Computed values

compound	space group	case	theory	remark	result
B2 MgSc	-	neutral point defect Mg_Sc, 32-atom cell	r2SCAN+D3(BJ)-ATM	-	density of states within about 0.4 eV of the Fermi level 0.961 states/eV per atom
Mn3In	P-6m2	-	DFT-PBEsol	doubtful	theoretical band gap 0.00 eV
HfTiSi4	F222	(110) surface, 6.3 Å film	DFT-PBEsol	-	surface energy 2.35 J/m2
wurtzite MgTe	P63mc	neutral Mg-on-Te antisite, under -0.5% of biaxial strain in the (0001) plane, 36-atom cell	DFT-r2SCAN	-	net spin moment of the cell 1.999 μB; largest spin moment on one atom 0.082 μB